Computed values

the study of a defect in HSE06 (with r²SCAN's lattice and size correction) run on BiSc3S6 in P21/m, Mo on Bi's site finished: donor level below the CBM (HSE06) = 1.71 eV, HSE06 defect acceptor level above the VBM = 2.01 eV, deepest defect transition level measured from the nearer of the VBM and CBM (HSE06) = 0.69 eV
r2SCAN run on Al5C3N in #194 finished: bulk modulus = 180 GPa
PBEsol run on LaAuSb2 in #129 finished: formation energy from the elements = -0.81 eV per atom
r²SCAN, with faces that a learned potential relaxed and DFT didn't run on Ba3MoN4 in #61, face: (1 0 2) finished: formation energy of a 5 nm nanoparticle from MLIP-relaxed slabs (no DFT relaxation) = -0.942 eV per atom
r²SCAN+rVV10 run on Zr5Ge3 in #193 finished: shear modulus = 83 GPa, Young modulus = 205 GPa
r2SCAN run on Mg2MnNb2O8 in #15 finished: bulk modulus = 142 GPa
r2SCAN run on Fe4Zn5(301) in #139 finished: γ_surf = 1.57 J/m^2
r²SCANh run on Ag7Cd4ZnGe4S16 in #1 finished: max. atomic moment = 0.13 μB, magnetization = 0.01 T
r2SCAN run on PdV2O6 in #2 finished: bulk modulus = 69 GPa
r2SCAN run on Hf24MnSi15 in Imm2, (010) surface finished: γ_surf = 2.46 J/m^2
r²SCAN+U+rVV10 run on NiTc3O8 in #166 finished: exfoliation energy = 24.8 meV/Å^2
r2SCAN run on AuSi15C16 in #8 finished: max. atomic moment = 0.38 μB, magnetization = 0.00 T, energy advantage of parallel spin alignment over the best alternative arrangement = -23 meV per magnetic atom
r²SCAN+rVV10, without spin-orbit coupling, averaged at 300 K, over all directions run on Ba2Ho(BO3)2Cl in #11 finished: mean hole effective mass mh* = 3.30 m0
HSEsol run on Hg3In2Se6 in R3 finished: formation energy from the elements = -0.47 eV per atom
r2SCAN run on Zr2TcTl in #225 finished: formation energy from the elements = -0.12 eV per atom
r2SCAN run on Mn3Ga4(010) in #12 finished: γ_surf = 1.16 J/m^2
r2SCAN run on Sn2Te5 in #12 finished: theoretical density = 5.64 g/cm3, decomposition energy (negative if stable) = 59 meV/atom, cohesive energy of the solid = 2.64 eV per atom
r²SCAN+U run on tungsten(VI) oxide in #14 finished: net spin moment = 0.00 Bohr magnetons per atom
r2SCAN run on HgBeSi2N4 in #82 finished: shear modulus = 116 GPa, Young modulus = 291 GPa
r²SCAN for the defects, against the other code's G0W0 band edges run on monoclinic yttria in #12 finished: p-type pinning level above the G0W0 valence band edge = 1.46 eV
HSE06 run on manganese niobate in #60 finished: theoretical band gap = 3.84 eV
r2SCAN run on YNi5Zn7 in #44 finished: atomic volume = 13.4 Å^3/atom
r2SCAN run on LaNi3Rh2 in #65 finished: shear modulus = 68 GPa, Young modulus = 180 GPa
r2SCAN run on Sr3Mg2In9 in #71 finished: net spin moment = 0.00 Bohr magnetons per atom